Computed values

crystal	space group	functional	result
C32H24N2O8Rh2	C2/m, monoclinic	r2SCAN	r²SCAN bandgap excluding SOC 1.67 eV
Cs2 O4 Os1 Rb1	C2, monoclinic	r2SCAN	E_above_hull 6 meV atom⁻¹; crystal binding energy relative to isolated atoms 4.19 eV/atom; mass density 5.63 g/cc; ΔE_f with SOC -1.495 eV/atom
O8 Si2 Sr3 V1	P-3m1, trigonal	r2SCAN+U shifted to the HSE06 gap	n_o(589 nm) 1.80; refractive index along the c axis at 589 nm 1.83
Ni4 Pt7	P-1, triclinic	r2SCAN	theoretical SOC-corrected band gap 0.00 eV
Bi1 Ca2 Lu1 O6	P21/c, monoclinic	HSE06	theoretical bandgap energy 3.7 eV
Ce2 Co1 In8	P4/mmm, tetragonal	r2SCAN	largest sphere-integrated spin magnetic moment 1.07 μ_B
Ca1 Cu2 Ge1	P63/mmc, hexagonal	r2SCAN	Cu 3d PDOS per atom integrated over occupied states 9.8; barycentre of the filled part of the Cu 3d band referenced to the Fermi energy -3.51 eV; Ge 4s PDOS per atom integrated over occupied states 1.6; barycentre of the filled part of the Ge 4s band referenced to the Fermi energy -9.27 eV; Ge 4p PDOS per atom integrated over occupied states 3.9; barycentre of the filled part of the Ge 4p band referenced to the Fermi energy -3.26 eV
Br3 Fr1 Rb2	P-3m1, trigonal	r2SCAN+rVV10	formation energy per atom -2.0 eV/atom
Y2MnZnC	P4/mmm	r2SCAN	plasma energy ħω_p 3.05 eV; RMS Fermi velocity 3.43 ×10⁵ m/s; ρλ 20.8 ×10⁻¹⁶ Ω m²; smallest principal plasma frequency 2.74 eV; ħω_p (max) 3.19 eV; ρλ product along the best axis 19.4 ×10⁻¹⁶ Ω m²
Au1 Ga3 Mg4	P4/mmm, tetragonal	r2SCAN	average interband contribution to Im(ε) in the 800–2500 nm range 36
F6 In1 Mg1 Rb1	Imma, orthorhombic	r2SCAN	average Bader volume of Rb 29.8 Å^3; average Bader volume of Mg 4.4 Å^3; average Bader volume of In 11.1 Å^3; average Bader volume of F 16.2 Å^3
RbCuMnBr6	C2	r2SCAN+U+rVV10	V/N 32 A^3/atom
Hf3 In2 Pd4	P-3m1, trigonal	r2SCAN	mean Bader charge on hafnium atoms 1.46 e; mean Bader charge on palladium atoms -1.11 e; mean Bader charge on indium atoms 0.04 e
Na2PdO2	Cmc21	r2SCAN shifted to the HSE06 gap	refractive index n along [100] at λ = 589 nm 2.20; n (E ∥ b, λ = 589 nm) 2.03; refractive index along the c axis at 589 nm 1.96
Cl1 F3 Sn1	R-3, rhombohedral	r2SCAN+rVV10	effective mass of electrons 0.76 m0
Au1 Rb1 S1 Se2	C2/c, monoclinic	r2SCAN + SOC	valence-band spin-splitting energy 0.00 meV; linear spin-splitting coefficient for holes 0.00 eV Å; CB spin splitting 0.00 meV; conduction band spin splitting parameter α_c 0.00 eV Å
Tl2MgUSe4	P2/m	r2SCAN+rVV10	V/N 28 A^3/atom
Ce2 N6 Pm1 Sm3	C2/m, monoclinic	r2SCAN	Ce 5d partial density of states at the Fermi level per eV per Ce atom 0.18; Ce 4f partial density of states at the Fermi level per eV per Ce atom 1.53; Pm 5d partial density of states at the Fermi level per eV per Pm atom 0.25; Sm 5d partial density of states at the Fermi level per eV per Sm atom 0.25; N 2p partial density of states at the Fermi level per eV per N atom 0.041
Re2 Sc3 Si4	C2/c, monoclinic	r2SCAN	mean Bader charge on scandium atoms 1.53 e; mean Bader charge on rhenium atoms -0.92 e; mean Bader charge on silicon atoms -0.68 e
Cr6GaSi	Pm-3	r2SCAN	magnitude of the Ga quadrupole coupling constant 0.766 MHz; frequency of the uppermost Ga NQR line 0.383 MHz; main component V_zz of the EFG tensor at Si 0.27 ×10²¹ V/m²; η of the EFG at Si 0.00
Ga1 Pt12 Sn3	P4/mmm, tetragonal	r2SCAN	reflectivity (450 nm) 60 %; reflectivity (550 nm) 62 %; reflectivity (633 nm) 63 %; reflectivity (650 nm) 63 %
C28H24N2O4S4	P-1, triclinic	r2SCAN+rVV10	m_e* (DOS) 3.1 m0; effective density of states for electrons at T = 300 K 1.4e+20 per cm³; energy offset of the second conduction band from the first 0.10 eV; hole effective mass 15 m0; m_dh* 10 m0; effective density of states at the valence band edge at 300 K 8.3e+20 per cm³
ReBrCl6	C2/c	r2SCAN+rVV10 shifted to the HSE06 gap	index of refraction at 589 nm for light polarized almost perpendicular to the ac-plane 2.17; index of refraction at 32° to the a-axis for a wavelength of 589 nm 2.51; n (λ = 589 nm, E at 51° to c) 3.79
Li3CdSi	Cmcm	r2SCAN	Cd 4d PDOS per atom integrated over occupied states 10; barycentre of the filled part of the Cd 4d band referenced to the Fermi energy -9.16 eV; Si 3p PDOS per atom integrated over occupied states 4.1; barycentre of the filled part of the Si 3p band referenced to the Fermi energy -1.92 eV
La1 Mn1 N1 Si1	P4/nmm, tetragonal	r2SCAN	magnetic moment 0.0 μB per atom
Fe5 Ta1 Ti6	Immm, orthorhombic	r2SCAN	average Bader volume of Ti 10.5 Å^3; average Bader volume of Ta 20.6 Å^3; average Bader volume of Fe 17.4 Å^3
As1 S4 Y5	Immm, orthorhombic	r2SCAN	elastic constant C11 160 GPa; elastic constant C12 29.1 GPa; elastic constant C13 93.9 GPa; elastic constant C22 233 GPa; elastic constant C23 27.5 GPa; elastic constant C33 163 GPa
Ba1 Cu1 F7 Fe1	Cc, monoclinic	r2SCAN+U	compression modulus 66 GPa
Nb2 Ru3 Sn1	Cmmm, orthorhombic	r2SCAN	bare Drude plasma energy 4.04 eV; lowest bare plasma energy over all polarisations 2.44 eV; first (lowest) plasmon energy 12.46 eV; solar absorptance α_s (opaque) 43 %; daylight transmission at 10 nm thickness 11 %; width of the photon-energy range with hyperbolic dispersion 0.00 eV
Ti4AlC2Sb	P-6m2	r2SCAN	rigidity modulus 99.1 GPa; modulus of elasticity in tension 242 GPa; ν 0.22; mass density 5.25 g/cc; bulk modulus under hydrostatic loading 145 GPa; A_U 0.03
Al2 Au1 Pd1 Sr1	P4/nmm, tetragonal	r2SCAN	average Bader volume of Sr 18.4 Å^3; average Bader volume of Pd 27.2 Å^3; average Bader volume of Au 37.2 Å^3; average Bader volume of Al 10.1 Å^3
MgRhF6	P312	r2SCAN	m_e* (DOS) 14 m0; effective density of states for electrons at T = 300 K 1.3e+21 per cm³; energy separation to the next conduction band of the same spin 2.12 eV; hole effective mass 15 m0; m_dh* 18 m0; effective density of states at the valence band edge at 300 K 2e+21 per cm³